Calculated properties

Compound & System & Functional & Remark & Hf 4f7/2 relative binding energy (substrate line set to zero) [eV] \\
\hline
bare, unpassivated (1̄11) surface of the monoclinic polymorph of HfO₂ & surface Hf atom (bonded to 6 O and H; 0.9 Å below the adsorbate-free surface's top heavy atom; one of 2 alike) beside intact adsorbed trisilylamine, coverage = 0.76/nm2 & HSE06 ΔSCF on r2SCAN+rVV10 geometries & its lab check passed, but had no case like this; at best metastable, as a reacted form is lower; less sure for a transition metal in a compound & 0.08 \\